We ran transition-state theory on HSE06-D3(BJ)//r²SCAN+rVV10 with a CCSD(T) cluster correction on the etch step (*Si)Ge(OH)3 + HCl(g) → *SiH + GeCl(OH)3(g) (HCl breaking the last Ge-Si back bond) on hydrogen-terminated silicon (111) with one Si-H bond per top-layer atom (1.15 nm² cell) (remark: r2SCAN+rVV10 missed its lab check on barriers) and found that its log10 of the rate of passage through the TS in s⁻¹ per free site from the gas-phase reactant at 1 Torr and 25 °C is -25.2, its log10 of the rate of passage through the TS in s⁻¹ per free site from the gas-phase reactant at 1 Torr and 250 °C is -13.8, its log10 of the rate of passage through the TS in s⁻¹ per free site from the gas-phase reactant at 1 Torr and 600 °C is -7.6, its log10(k/s⁻¹) for barrier crossing from the adsorbed state at 25 °C is -20.0, its log10(k/s⁻¹) for barrier crossing from the adsorbed state at 250 °C is -6.3 and its log10(k/s⁻¹) for barrier crossing from the adsorbed state at 600 °C is 1.0.

We ran transition-state theory on HSE06-D3(BJ)//r²SCAN+rVV10 on the reaction O-H* + SiHCl3 → O-SiCl3* + H2 (first ligand exchange) on (101)-oriented alpha-cristobalite SiO2 with a silanol number of 4.9 OH/nm2 (all single silanols) (1.63 nm² cell) (remark: r2SCAN+rVV10 missed its lab check on barriers) and found that its lg(r/s⁻¹) per vacant site for reaction from the gas phase at 100 °C and 1 Torr is -12.3, its lg(r/s⁻¹) per vacant site for reaction from the gas phase at 200 °C and 1 Torr is -9.6, its lg(r/s⁻¹) per vacant site for reaction from the gas phase at 300 °C and 1 Torr is -7.8, its lg(r/s⁻¹) per vacant site for reaction from the gas phase at 400 °C and 1 Torr is -6.5, its log10(k/s⁻¹) from the adsorbed state at 100 °C is -7.6 and its log10(k/s⁻¹) from the adsorbed state at 200 °C is -3.5.